Computed values

We ran HSE06@PBE on the (110) surface of chalcopyrite GaAlP₂ (film 5.8 angstroms in thickness) and found that its electron affinity (EA) is 4.89 eV.
When the (11-20) surface of Mg2PCl [P-6m2] (11.2 Å film) is calculated with HSE06@PBE, the electron affinity (EA) is 3.07 eV.
We ran HSEsol on a (11-20)-cut slab of Na₂HCl (parent-cubic {110} orientation, with a thickness of about 7 Å) and found that its electron affinity (EA) is 1.30 eV.
We ran r²SCAN+rVV10 on an atomically thin sheet of orthorhombic SnO [Pmn2₁] (1L) and found that its electron affinity (EA) is 2.81 eV. In experiments on SnO (P4/nmm), the electron affinity is 3.8 eV (printed film about 4 nm thick, UPS).